Simulation summary

Within ωB97X-D3(BJ) (ωB97X-V for some structures), the gas-phase protolysis Ni(acac)2 + N2H4 → Ni(NH2NH)(acac) + Hacac (Hacac: acetylacetone (enol), acac: acetylacetonate) (remark: a ground state's spin is unsure; spin-contaminated) is found to have an entropy of the singlet transition state for step 2 of 2 relative to the separated reactants at 298 K and 1 bar of -180.5 J/(mol K) and a zero-point vibrational energy (ZPVE) of the transition state relative to the separated reactants for singlet step 2 of 2 of -4.8 kJ mol⁻¹.

Within ωB97X-D3(BJ), gas-phase ligand exchange between RhCl(CO)2 and AlH(CH3)2 to form RhH(CO)2 and Al(CH3)2Cl is found to have an entropy of the singlet transition state for step 2 of 2 relative to the separated reactants at 298 K and 1 bar of -198.4 J/(mol K) and a zero-point vibrational energy (ZPVE) of the transition state relative to the separated reactants for singlet step 2 of 2 of 9.5 kJ mol⁻¹.

Within ωB97X-D3(BJ) (ωB97X-V for some structures), the gas-phase oxygen transfer Ru(PhEt) + N2O → RuO(PhEt) + N2 (PhEt: ethylbenzene) is found to have a transition-state entropy at 298 K and 1 bar (relative to the separated reactants, triplet path, step 1 of 2) of -160.8 J/(mol K) and a zero-point contribution to the transition-state enthalpy (relative to the separated reactants, triplet path, step 1 of 2) of 3.5 kJ/mol.

the gas-phase reaction Hf(N(CH3)2)3Cp + cyclo[OSiH2OSiH2] → Hf(OSiH2OSiH2N(CH3)2)(N(CH3)2)2Cp (second reactant: a molecular model of a siloxane ring of two Si; surface modeled: silica) was studied in ωB97X-D3(BJ), where its entropy of the singlet transition state for step 2 of 2 relative to the separated reactants at 298 K and 1 bar equals -220.0 J/(mol K) and its zero-point vibrational energy (ZPVE) of the transition state relative to the separated reactants for singlet step 2 of 2 equals 13.0 kJ mol⁻¹.

the gas-phase reaction WCl5 + Si(OCH3)(OSiH3)3 → W(OSi(OSiH3)3)Cl4 + CH3Cl (second reactant: a molecular model of a methoxy group; surface modeled: silica) was studied in ωB97X-D3(BJ), where its transition-state entropy at 298 K and 1 bar (relative to the separated reactants, doublet path, step 1 of 2) equals -210.6 J/(mol K) and its zero-point contribution to the transition-state enthalpy (relative to the separated reactants, doublet path, step 1 of 2) equals -8.8 kJ/mol.

gas-phase ligand exchange between TiCl4 and Al(C2H5)3 to form Ti(C2H5)Cl3 and Al(C2H5)2Cl was studied in ωB97X-D3(BJ), where its entropy of the singlet transition state for step 1 of 2 relative to the separated reactants at 298 K and 1 bar equals -179.1 J/(mol K) and its zero-point vibrational energy (ZPVE) of the transition state relative to the separated reactants for singlet step 1 of 2 equals 5.7 kJ mol⁻¹.

the gas-phase ligand exchange Rh(acac)3 + BH3 → RhH(acac)2 + BH2OC(CH3)(CHC(CH3)(O)) (acac: acetylacetonate) was studied in ωB97X-D3(BJ), where its entropy of the singlet transition state for step 1 of 2 relative to the separated reactants at 298 K and 1 bar equals -149.7 J/(mol K) and its zero-point vibrational energy (ZPVE) of the transition state relative to the separated reactants for singlet step 1 of 2 equals 12.9 kJ mol⁻¹.

Within ωB97X-D3(BJ), the gas-phase oxidative addition Ni(PF3)3 + SiH4 → NiH(SiH3)(PF3)3 is found to have a transition-state entropy at 298 K and 1 bar (relative to the separated reactants, triplet path) of -124.4 J/(mol K) and a zero-point contribution to the transition-state enthalpy (relative to the separated reactants, triplet path) of -2.3 kJ/mol.

the gas-phase silylation Rh(C2H4)2(acac) + Si2H6 → Rh(C2H4)2(SiH3) + SiH3OC(CH3)(CHC(CH3)(O)) (acac: acetylacetonate) was studied in ωB97X-D3(BJ), where its entropy of the singlet transition state for step 1 of 2 relative to the separated reactants at 298 K and 1 bar equals -176.3 J/(mol K) and its zero-point vibrational energy (ZPVE) of the transition state relative to the separated reactants for singlet step 1 of 2 equals 8.6 kJ mol⁻¹.

Within ωB97X-D3(BJ), the gas-phase reaction SiCl(CH3)3 + Si(OCH3)(OSiH3)3 → Si(CH3)3(OSi(OSiH3)3) + CH3Cl (second reactant: a molecular model of a methoxy group; surface modeled: silica) is found to have an entropy of the singlet transition state for step 2 of 2 relative to the separated reactants at 298 K and 1 bar of -215.2 J/(mol K) and a zero-point vibrational energy (ZPVE) of the transition state relative to the separated reactants for singlet step 2 of 2 of 0.3 kJ mol⁻¹.

Within ωB97X-D3(BJ), gas-phase ligand exchange between NbCl5 and Al(CH3)3 to form Nb(CH3)Cl4 and Al(CH3)2Cl is found to have an entropy of the singlet transition state for step 2 of 2 relative to the separated reactants at 298 K and 1 bar of -185.4 J/(mol K) and a zero-point vibrational energy (ZPVE) of the transition state relative to the separated reactants for singlet step 2 of 2 of 8.5 kJ mol⁻¹.

Within ωB97X-D3(BJ), the gas-phase ligand exchange Cu(acac)2 + AlH(CH3)2 → CuH(acac) + Al(acac)(CH3)2 (acac: acetylacetonate) is found to have a transition-state entropy at 298 K and 1 bar (relative to the separated reactants, doublet path, step 1 of 2) of -189.2 J/(mol K) and a zero-point contribution to the transition-state enthalpy (relative to the separated reactants, doublet path, step 1 of 2) of 7.0 kJ/mol.

Within ωB97X-D3(BJ), the gas-phase ligand exchange Ru(dmpd)2 + Al(CH3)3 → Ru(dmpd)(CH3) + Al(dmpd)(CH3)2 (dmpd: 2,4-dimethylpentadienyl) is found to have an entropy of the singlet transition state for step 1 of 2 relative to the separated reactants at 298 K and 1 bar of -191.3 J/(mol K) and a zero-point vibrational energy (ZPVE) of the transition state relative to the separated reactants for singlet step 1 of 2 of 5.4 kJ mol⁻¹.

Within ωB97X-D3(BJ), the gas-phase addition MoO2Cl2 + HCHO → Mo(HCOO)(OH)Cl2 is found to have a transition-state entropy at 298 K and 1 bar (relative to the separated reactants, triplet path, step 2 of 2) of -147.7 J/(mol K) and a zero-point contribution to the transition-state enthalpy (relative to the separated reactants, triplet path, step 2 of 2) of -6.6 kJ/mol.

the vapor-phase conversion of VOCl3 and CO to VCl3 and CO2 via oxygen transfer was studied in ωB97X-D3(BJ) (remark: spin-contaminated), where its transition-state entropy at 298 K and 1 bar (relative to the separated reactants, singlet path) equals -121.4 J/(mol K) and its zero-point contribution to the transition-state enthalpy (relative to the separated reactants, singlet path) equals -0.5 kJ/mol.

Within ωB97X-D3(BJ), gas-phase ligand exchange between WF6 and AlH3 to form WHF5 and AlH2F is found to have an entropy of the singlet transition state for step 2 of 2 relative to the separated reactants at 298 K and 1 bar of -139.1 J/(mol K) and a zero-point vibrational energy (ZPVE) of the transition state relative to the separated reactants for singlet step 2 of 2 of 15.4 kJ mol⁻¹.

Within ωB97X-D3(BJ), gas-phase ligand exchange between TiCl4 and Al(CH3)3 to form Ti(CH3)Cl3 and Al(CH3)2Cl is found to have an entropy of the singlet transition state for step 2 of 2 relative to the separated reactants at 298 K and 1 bar of -171.2 J/(mol K) and a zero-point vibrational energy (ZPVE) of the transition state relative to the separated reactants for singlet step 2 of 2 of 5.4 kJ mol⁻¹.

the reaction of Rh(CH2CHCH2)(CO)2 with Si2H6 to form Rh(SiH3)(CO)2 and SiH3CH2CHCH2 in the gas phase was studied in ωB97X-D3(BJ), where its entropy of the singlet transition state for step 2 of 2 relative to the separated reactants at 298 K and 1 bar equals -178.5 J/(mol K) and its zero-point vibrational energy (ZPVE) of the transition state relative to the separated reactants for singlet step 2 of 2 equals 9.8 kJ mol⁻¹.

the gas-phase oxidative addition Ru(chd)(CO)2 + HCl → RuH(chd)Cl(CO)2 (chd: 1,3-cyclohexadiene) was studied in ωB97X-D3(BJ), where its entropy of the singlet transition state for step 2 of 2 relative to the separated reactants at 298 K and 1 bar equals -147.0 J/(mol K) and its zero-point vibrational energy (ZPVE) of the transition state relative to the separated reactants for singlet step 2 of 2 equals 0.8 kJ mol⁻¹.

the gas-phase ligand exchange Ir(acac)(CO)2 + SiH(CH3)3 → IrH(CO)2 + Si(CH3)3(OC(CH3)(CHC(CH3)(O))) (acac: acetylacetonate) was studied in ωB97X-D3(BJ), where its entropy of the singlet transition state for step 2 of 2 relative to the separated reactants at 298 K and 1 bar equals -182.3 J/(mol K) and its zero-point vibrational energy (ZPVE) of the transition state relative to the separated reactants for singlet step 2 of 2 equals 2.1 kJ mol⁻¹.